DFT results

TaW2ZrSeS7 (space group Pm) | MACE-MPA-0 (machine-learned potential) (remark: doubtful: it includes the strain energy of another functional's geometry) | E_f -0.93 eV per atom
Sc3InN4 (space group I4/mmm), C substituting for N (next to 2 In and 4 Sc), 25% C | r²SCAN | lattice constant a 4.551 Å | lattice parameter c 9.351 Å | average bond length at the dopant site (6 nearest neighbors) 2.308 Å | ΔV_atom/V_atom 2.666 %
AlBN2 (space group Pmc21, orthorhombic), (0 1 0) facet, 5.0 Å film | vdW-DF | computed minimum direct energy gap 2.825 eV
GeSi5N8 (space group I-4), Sb substituting for Si (site 2 of 2), 1 in 10 | PBE | net spin magnetisation per cell 0.935 Bohr magnetons | maximum local spin moment 0.152 Bohr magnetons
Mg3Zn2CdS3Se3 (space group P31m) | SevenNet-l3i5+D3(BJ) (machine-learned potential) | bulk elastic modulus 58 GPa
In3GaSe3S (space group Cm), sheet, 2 layers | HSE06@PBE | computed minimum direct energy gap 1.833 eV
coesite (silica), Al atom occupying a Si lattice site (site 1 of 2), 1 in 8 | B3LYP | computed largest eigenvalue gap in the neighborhood of the Fermi level 6.592 eV | computed electronic gap between occupied and empty levels 0.000 eV | net spin magnetisation per cell 1 Bohr magnetons | maximum local spin moment 0.220 Bohr magnetons; vs measured: undoped SiO2 (phase not stated): band gap 9.0 eV (indirect)
Pt3NiAl6 (space group P3m1), Cu substituting for Pt (site 2 of 3), 1 in 9 | r²SCAN+SOC (remark: doubtful: it includes the strain energy of another functional's geometry) | ΔE_sub 1.92 eV